Computed values

When Ta2CdMg3O9 (P3) is calculated with r²SCAN+rVV10, the density is 6.82 g/cm³ and the cohesive energy is 6.17 eV/atom.
When ArCs2PdBr6 (Fm-3m) is calculated with r²SCAN+rVV10, the density is 4.20 g/cm³ and the cohesive energy is 2.51 eV/atom.
When AlNaSiO4 (Cc) is calculated with r2SCAN, the density is 2.59 g/cm³ and the cohesive energy is 5.93 eV/atom. Experimentally, AlNaSiO4 (carnegieite) has a density of 2.5 g/cm³.
When MgPdF4 (I4/mcm) is calculated with r2SCAN, the density is 5.08 g/cm³, the energy above competing phases is 140 meV/atom and the cohesive energy is 4.04 eV/atom.
When CaPtSi (P-6m2) is calculated with PBEsol, the density is 7.10 g/cm³ and the states at Fermi level is 0.63 per eV per atom.
We ran r2SCAN on NbNaO3 (R3m) and found that its density is 4.37 g/cm³, its energy above competing phases is 23 meV/atom and its cohesive energy is 5.92 eV/atom. As measured, NbNaO3 (Pbcm) has a density of 4.57 g/cm³ (theoretical (X-ray) density).
When K2SiH3F3 (R3m) is calculated with r²SCAN+rVV10, the density is 2.30 g/cm³ and the cohesive energy is 3.68 eV/atom.
We ran r2SCAN on Pb2Pt (I4/mcm) and found that its density is 14.15 g/cm³, its energy above competing phases is 61 meV/atom, its cohesive energy is 3.94 eV/atom and its states at Fermi level is 0.48 per eV per atom.